[r2SCAN, from the optical spectrum] trigonal Ga6N5 (P3m1): plasma energy of the free electrons = 3.56 eV